Computed values

When an O atom (bonded to 4 Ga; 3.69 Å from the defect) at an O vacancy (charge +2; the missing O was bonded to 3 Ga; nearest metals Ga at 2.0 Å, Ga at 2.2 Å, Ga at 2.4 Å, Zn at 3.1 Å and Ga at 3.1 Å) in amorphous Ga-Zn oxide (Ga:Zn = 2:1) is calculated with r2SCAN meta-GGA (remark: not checked against measurements; a learned potential made the glass; without the cell's charged background, about 0.2 eV higher per unit of positive charge; with the core hole its sign may differ), the O 1s binding energy shift in the initial-state approximation, relative to the O mean in the pristine film is 1.07 eV and the defect-induced initial-state shift in the O 1s binding energy of the same atom is 0.58 eV.

We ran r2SCAN meta-GGA on an O atom (bonded to 2 In and 1 Ga; 3.78 Å from the defect) at an O vacancy (charge +2; the missing O was bonded to 2 In and 1 Ga; nearest metals In at 2.2 Å, Ga at 2.7 Å, Zn at 2.7 Å, In at 2.7 Å and Zn at 3.0 Å) in amorphous oxide with a metal composition of In:Ga:Zn = 2:1:1 (remark: not checked against measurements; a learned potential made the glass; without the cell's charged background, about 0.2 eV higher per unit of positive charge; with the core hole its sign may differ) and found that its O 1s binding energy shift in the initial-state approximation, relative to the O mean in the pristine film is 0.30 eV and its defect-induced initial-state shift in the O 1s binding energy of the same atom is 0.14 eV.

When an O atom (bonded to 1 In, 1 Ga and 2 Zn; 3.93 Å from the defect) at interstitial H (charge -1; as a hydroxyl; nearest metals Ga at 2.6 Å, Zn at 2.6 Å, Ga at 2.7 Å, Zn at 2.7 Å and In at 3.0 Å) in a-InGaZnO4 obtained at a quenching rate of 270 K ps⁻¹ is calculated with r2SCAN meta-GGA (remark: not checked against measurements; a learned potential made the glass; it may ionize in a larger cell; metals trap two of the electrons, and in HSE06 such forms are almost never as stable as charge +1; includes a lasting rearrangement of the glass; without the cell's charged background, about 0.2 eV higher per unit of positive charge; with the core hole its sign may differ), the O 1s binding energy shift in the initial-state approximation, relative to the O mean in the pristine film is 0.31 eV and the defect-induced initial-state shift in the O 1s binding energy of the same atom is -0.53 eV.

When the model's only O atom bonded to two W and one Zr in the orthorhombic Hf0.5Zr0.5O2 in a stack of W(001)/o-Hf0.5Zr0.5O2/W(001) capacitor with an excess of 6.0 O/nm² is calculated with PBEsol on r2SCAN geometries (remark: atoms' shifts narrowly missed their lab check; one small model of the interface; the stack has a lower, rebuilt form; the shift's zero is unsure by a few tenths of an eV), the initial-state O 1s binding-energy shift (relative to the mean line 3 to 5.5 Å from the metal in the orthorhombic Hf0.5Zr0.5O2) is 0.45 eV.

We ran r2SCAN meta-GGA on an O atom (bonded to 3 Ga; 3.72 Å from the defect) at interstitial H (charge -1; as a hydroxyl; nearest metals Ga at 2.6 Å, Ga at 2.6 Å, Ga at 2.8 Å, Ga at 2.9 Å and Ga at 3.1 Å) in Ga2O3 with an amorphous structure (remark: not checked against measurements; a learned potential made the glass; metals trap two of the electrons, and in HSE06 such forms are almost never as stable as charge +1; includes a lasting rearrangement of the glass; without the cell's charged background, about 0.2 eV higher per unit of positive charge; with the core hole its sign may differ) and found that its O 1s binding energy shift in the initial-state approximation, relative to the O mean in the pristine film is 0.18 eV and its defect-induced initial-state shift in the O 1s binding energy of the same atom is 0.12 eV.

When an O atom (bonded to 2 In, 1 Ga and 1 Zn; 2.30 Å from the defect) at an O vacancy (charge +2; the missing O was bonded to 2 In, 1 Ga and 1 Zn; nearest metals Zn at 1.9 Å, Ga at 2.0 Å, In at 2.4 Å, In at 2.6 Å and Ga at 3.3 Å) in amorphous oxide with a metal composition of In:Ga:Zn = 2:1:2 is calculated with r2SCAN meta-GGA (remark: not checked against measurements; a learned potential made the glass; without the cell's charged background, about 0.2 eV higher per unit of positive charge; with the core hole its sign may differ), the O 1s binding energy shift in the initial-state approximation, relative to the O mean in the pristine film is -0.04 eV and the defect-induced initial-state shift in the O 1s binding energy of the same atom is -0.12 eV.

When an O atom (bonded to 3 Ga; 3.43 Å from the defect) at interstitial H (charge -1; as a hydroxyl; nearest metals Ga at 2.3 Å, Zn at 2.8 Å, Ga at 3.0 Å, Ga at 3.1 Å and Ga at 3.1 Å) in a-GaZnO (Ga:Zn = 5:1) is calculated with r2SCAN meta-GGA (remark: not checked against measurements; a learned potential made the glass; metals trap two of the electrons, and in HSE06 such forms are almost never as stable as charge +1; without the cell's charged background, about 0.2 eV higher per unit of positive charge; with the core hole its sign may differ), the O 1s binding energy shift in the initial-state approximation, relative to the O mean in the pristine film is -0.17 eV and the defect-induced initial-state shift in the O 1s binding energy of the same atom is -0.08 eV.

We ran r2SCAN meta-GGA on an O atom (bonded to 3 In; 2.70 Å from the defect) at an O vacancy holding two H (charge 0; as two H on metals; the missing O was bonded to 2 In and 1 Ga; nearest metals In at 1.8 Å, Ga at 2.1 Å, In at 2.4 Å, Ga at 3.1 Å and Zn at 3.4 Å) in amorphous In-Ga-Zn oxide (In:Ga:Zn = 3:1:2) (remark: not checked against measurements; a learned potential made the glass; includes a lasting rearrangement of the glass; with the core hole its sign may differ) and found that its O 1s binding energy shift in the initial-state approximation, relative to the O mean in the pristine film is -0.23 eV and its defect-induced initial-state shift in the O 1s binding energy of the same atom is 0.24 eV.

When an O atom (bonded to 2 In and 2 Ga; to 1 In and 2 Ga without the defect; 3.95 Å from the defect) at interstitial H (charge +1; as a hydroxyl; nearest metals Ga at 2.3 Å, Zn at 2.5 Å, Zn at 2.9 Å, In at 3.0 Å and In at 3.1 Å) in amorphous oxide with a metal composition of In:Ga:Zn = 2:2:1 is calculated with r2SCAN meta-GGA (remark: not checked against measurements; a learned potential made the glass; without the cell's charged background, about 0.2 eV higher per unit of positive charge; with the core hole its sign may differ), the O 1s binding energy shift in the initial-state approximation, relative to the O mean in the pristine film is 0.49 eV and the defect-induced initial-state shift in the O 1s binding energy of the same atom is 0.00 eV.

When an O atom (bonded to 1 In, 1 Ga and 1 Zn; to 1 In and 2 Zn without the defect; 1.80 Å from the defect) at an O vacancy (charge +2; the missing O was bonded to 2 Ga and 1 Zn; nearest metals Ga at 1.8 Å, Zn at 2.0 Å, Ga at 2.7 Å, Zn at 3.0 Å and Zn at 3.5 Å) in amorphous In-Ga-Zn oxide (In:Ga:Zn = 1:3:6) is calculated with r2SCAN meta-GGA (remark: not checked against measurements; a learned potential made the glass; includes a lasting rearrangement of the glass; without the cell's charged background, about 0.2 eV higher per unit of positive charge; with the core hole its sign may differ), the O 1s binding energy shift in the initial-state approximation, relative to the O mean in the pristine film is -0.10 eV and the defect-induced initial-state shift in the O 1s binding energy of the same atom is 0.34 eV.

When an O atom (bonded to 2 In, 1 Ga and 1 Zn; 3.94 Å from the defect) at an O vacancy (charge 0; the missing O was bonded to 1 In and 2 Ga; nearest metals Ga at 1.4 Å, Ga at 1.7 Å, In at 2.3 Å, Ga at 3.5 Å and Zn at 3.6 Å) in amorphous In-Ga-Zn oxide (In:Ga:Zn = 2:3:1) is calculated with r2SCAN meta-GGA (remark: not checked against measurements; a learned potential made the glass; with the core hole its sign may differ), the O 1s binding energy shift in the initial-state approximation, relative to the O mean in the pristine film is -0.01 eV and the defect-induced initial-state shift in the O 1s binding energy of the same atom is 0.12 eV.

When an O atom (bonded to 3 In and 1 Zn; 3.61 Å from the defect) at interstitial H (charge +1; as a hydroxyl; nearest metals Zn at 2.4 Å, In at 2.5 Å, In at 2.6 Å, In at 2.7 Å and In at 2.7 Å) in amorphous oxide with a metal composition of In:Ga:Zn = 4:1:1 is calculated with r2SCAN meta-GGA (remark: not checked against measurements; a learned potential made the glass; without the cell's charged background, about 0.2 eV higher per unit of positive charge; with the core hole its sign may differ), the O 1s binding energy shift in the initial-state approximation, relative to the O mean in the pristine film is 0.36 eV and the defect-induced initial-state shift in the O 1s binding energy of the same atom is -0.07 eV.

When an O atom (neighbours Zn at 1.88 Å (which has 4 O), Ga at 1.90 Å (4 O), Zn at 1.96 Å (4 O), Zn at 2.04 Å (4 O)) in amorphous oxide with a metal composition of In:Ga:Zn = 5:1:3 (pristine structure from quench run 2) is calculated with r2SCAN meta-GGA (remark: not checked against measurements; a learned potential made the glass), the O 1s binding energy shift in the initial-state approximation, relative to the O mean in the pristine film is 0.57 eV.

We ran r2SCAN meta-GGA on an O atom (bonded to 4 Zn; 3.32 Å from the defect) at interstitial H (charge -1; as H on metal; nearest metals Zn at 1.7 Å, Zn at 1.7 Å, Zn at 2.5 Å, Zn at 2.7 Å and Zn at 2.8 Å) in amorphous In-Zn oxide (In:Zn = 1:3) (remark: not checked against measurements; a learned potential made the glass; usually not the lowest form at this charge; without the cell's charged background, about 0.2 eV higher per unit of positive charge; with the core hole its sign may differ) and found that its O 1s binding energy shift in the initial-state approximation, relative to the O mean in the pristine film is -0.18 eV and its defect-induced initial-state shift in the O 1s binding energy of the same atom is -0.10 eV.

When an O atom (bonded to 2 In and 2 Zn; 3.62 Å from the defect) at interstitial H (charge -1; as a hydroxyl; nearest metals Ga at 2.5 Å, Zn at 2.6 Å, Zn at 2.6 Å, In at 2.6 Å and Zn at 2.7 Å) in amorphous oxide with a metal composition of In:Ga:Zn = 1:1:4 is calculated with r2SCAN meta-GGA (remark: not checked against measurements; a learned potential made the glass; it may ionize in a larger cell; metals trap two of the electrons, and in HSE06 such forms are almost never as stable as charge +1; without the cell's charged background, about 0.2 eV higher per unit of positive charge; with the core hole its sign may differ), the O 1s binding energy shift in the initial-state approximation, relative to the O mean in the pristine film is 0.70 eV and the defect-induced initial-state shift in the O 1s binding energy of the same atom is -0.08 eV.

We ran r2SCAN meta-GGA on an O atom (neighbours Ga at 1.86 Å (which has 3 O), Ga at 1.94 Å (5 O), In at 2.07 Å (7 O); 3.32 Å from the defect) at an O vacancy (charge 0; the missing O was bonded to 1 In and 2 Ga; nearest metals Ga at 1.6 Å, In at 1.6 Å, Ga at 2.7 Å, Ga at 3.0 Å and In at 3.2 Å) in a-InGaO (In:Ga = 1:1) (remark: not checked against measurements; a learned potential made the glass; with the core hole its sign may differ) and found that its O 1s binding energy shift in the initial-state approximation, relative to the O mean in the pristine film is -0.88 eV and its defect-induced initial-state shift in the O 1s binding energy of the same atom is -0.38 eV.

When an O atom (neighbours Ga at 1.87 Å (which has 4 O), Zn at 2.12 Å (4 O), Zn at 2.12 Å (4 O), In at 2.39 Å (6 O); 3.96 Å from the defect) at an O vacancy holding one H (charge +1; as H on metal; the missing O was bonded to 2 In and 2 Zn; nearest metals In at 1.9 Å, Zn at 2.5 Å, In at 2.6 Å, Zn at 3.0 Å and Zn at 3.4 Å) in amorphous oxide with a metal composition of In:Ga:Zn = 1:1:2 is calculated with r2SCAN meta-GGA (remark: not checked against measurements; a learned potential made the glass; without the cell's charged background, about 0.2 eV higher per unit of positive charge; with the core hole its sign may differ), the O 1s binding energy shift in the initial-state approximation, relative to the O mean in the pristine film is 0.25 eV and the defect-induced initial-state shift in the O 1s binding energy of the same atom is 0.44 eV.

When an O atom (bonded to 4 In; 3.86 Å from the defect) at an O vacancy holding one H (charge -1; as H on metal; the missing O was bonded to 1 In and 2 Ga; nearest metals Ga at 1.8 Å, In at 2.0 Å, Ga at 2.7 Å, Ga at 3.0 Å and Ga at 3.5 Å) in a-InGaO (In:Ga = 3:1) is calculated with r2SCAN meta-GGA (remark: not checked against measurements; a learned potential made the glass; it may ionize in a larger cell; metals trap two of the electrons, and in HSE06 such forms are almost never as stable as charge +1; without the cell's charged background, about 0.2 eV higher per unit of positive charge; with the core hole its sign may differ), the O 1s binding energy shift in the initial-state approximation, relative to the O mean in the pristine film is -0.09 eV and the defect-induced initial-state shift in the O 1s binding energy of the same atom is -0.06 eV.

We ran r2SCAN meta-GGA on an O atom (bonded to 1 In and 3 Zn; 3.01 Å from the defect) at interstitial H (charge -1; as a hydroxyl; nearest metals Zn at 2.3 Å, Zn at 2.4 Å, Zn at 2.8 Å, Zn at 2.8 Å and In at 2.8 Å) in amorphous oxide with a metal composition of In:Ga:Zn = 5:1:6 (remark: not checked against measurements; a learned potential made the glass; it may ionize in a larger cell; metals trap two of the electrons, and in HSE06 such forms are almost never as stable as charge +1; includes a lasting rearrangement of the glass; without the cell's charged background, about 0.2 eV higher per unit of positive charge; with the core hole its sign may differ) and found that its O 1s binding energy shift in the initial-state approximation, relative to the O mean in the pristine film is 0.19 eV and its defect-induced initial-state shift in the O 1s binding energy of the same atom is 0.16 eV.

We ran r2SCAN meta-GGA on an O atom (bonded to 3 In and 1 Ga; 3.84 Å from the defect) at interstitial H (charge +1; as a hydroxyl; nearest metals Ga at 2.4 Å, In at 2.6 Å, In at 2.9 Å, In at 2.9 Å and In at 3.1 Å) in amorphous oxide with a metal composition of In:Ga:Zn = 3:2:1 (remark: not checked against measurements; a learned potential made the glass; includes a lasting rearrangement of the glass; without the cell's charged background, about 0.2 eV higher per unit of positive charge; with the core hole its sign may differ) and found that its O 1s binding energy shift in the initial-state approximation, relative to the O mean in the pristine film is -0.55 eV and its defect-induced initial-state shift in the O 1s binding energy of the same atom is 0.06 eV.

When an O atom (bonded to 1 Ga and 3 Zn; 2.84 Å from the defect) at an O vacancy (charge 0; the missing O was bonded to 1 Ga and 3 Zn; nearest metals Zn at 1.3 Å, Zn at 1.6 Å, Zn at 1.8 Å, Ga at 2.3 Å and Zn at 3.3 Å) in amorphous Ga-Zn oxide (Ga:Zn = 1:5) is calculated with r2SCAN meta-GGA (remark: not checked against measurements; a learned potential made the glass; with the core hole its sign may differ), the O 1s binding energy shift in the initial-state approximation, relative to the O mean in the pristine film is -0.10 eV and the defect-induced initial-state shift in the O 1s binding energy of the same atom is 0.14 eV.